First-principles data

[PBEsol] NbVCB in P3m1, trigonal, on the lattice of VNbCN: average nearest-neighbor distance = 2.076 Å, avg. NN distance at the B site (7 neighbors) = 2.193 Å
[PBEsol] TiTaN2 in P-6m2, on the lattice of HfTaN2: average nearest-neighbor distance = 2.222 Å, avg. NN distance at the Ti site (6 neighbors) = 2.223 Å
[PBEsol] CaSi2Ge2 in P-3m1, trigonal, on the lattice of CaAl2Ge2: average nearest-neighbor distance = 2.605 Å, avg. NN distance at the Si site (4 neighbors) = 2.500 Å
[PBEsol] InAl2N3 (indium aluminum nitride) in I-4m2, tetragonal, on the lattice of GaAl2N3: average nearest-neighbor distance = 1.879 Å, avg. NN distance at the In site (4 neighbors) = 2.063 Å
[PBEsol] intermetallic Ni3CuIn2 in P-6m2, hexagonal, on the lattice of Ni3AgIn2: average nearest-neighbor distance = 2.530 Å, avg. NN distance at the Cu site (6 neighbors) = 2.587 Å
[PBEsol] In2AlN3 (indium aluminum nitride) in P-3m1, trigonal, +4.5% shear strain between [0001] and [11-20]: average nearest-neighbor distance = 2.164 Å, shortest N–neighbor distance in the first coordination shell = 2.091 Å, maximum first-shell N–neighbour separation r_max = 2.360 Å
[PBEsol] NiSe in P63/mmc, on the lattice of NiS: average nearest-neighbor distance = 2.340 Å, avg. NN distance at the Se site (6 neighbors) = 2.340 Å
[PBEsol] Ga2PAs in R-3m, on the lattice of Al2PAs: average nearest-neighbor distance = 2.543 Å, avg. NN distance at the Ga site (6 neighbors) = 2.574 Å
[PBEsol] TaAs in I41md, on the lattice of TaP: average nearest-neighbor distance = 2.515 Å, avg. NN distance at the As site (6 neighbors) = 2.517 Å
[PBEsol] β-trilithium nitride, +3% uniaxial strain along [1-100], other dimensions held: average nearest-neighbor distance = 2.042 Å, shortest N–neighbor distance in the first coordination shell = 2.038 Å, maximum first-shell N–neighbour separation r_max = 2.416 Å
[PBEsol] elemental silver, +4.5% shear strain between [110] and [001]: average nearest-neighbor distance = 2.820 Å, shortest Ag–neighbor distance in the first coordination shell = 2.820 Å, maximum first-shell Ag–neighbour separation r_max = 2.911 Å
[PBEsol] NbTaC2 (niobium tantalum carbide) in R-3m, rhombohedral, on the lattice of ZrTaC2: average nearest-neighbor distance = 2.268 Å, avg. NN distance at the Nb site (6 neighbors) = 2.287 Å
[PBEsol] AlBN2 in R3m, +3% biaxial strain in the (0001) plane, other dimensions held: average nearest-neighbor distance = 1.675 Å, shortest N–neighbor distance in the first coordination shell = 1.522 Å, maximum first-shell N–neighbour separation r_max = 1.897 Å
[PBEsol] Al2BAs3 in I-4m2, tetragonal, -1.5% biaxial strain in the (110) plane, other dimensions held: average nearest-neighbor distance = 2.278 Å, shortest B–neighbor distance in the first coordination shell = 2.172 Å, maximum first-shell B–neighbour separation r_max = 2.172 Å
[PBEsol] ZnSe in F-43m, on the lattice of ZnS: average nearest-neighbor distance = 2.320 Å, avg. NN distance at the Se site (4 neighbors) = 2.320 Å
[PBEsol] LiBPbO4 in I-4, tetragonal, on the lattice of LiBGeO4: average nearest-neighbor distance = 1.586 Å, avg. NN distance at the Pb site (4 neighbors) = 2.044 Å